1. Fe(110)/Li₂O(111): r²SCAN+rVV10 interfacial separation 2.48 Å
2. Nb(110) on Pb-ended PbTiO3(100) (tetragonal perovskite structure): r²SCAN+rVV10 interfacial separation 2.32 Å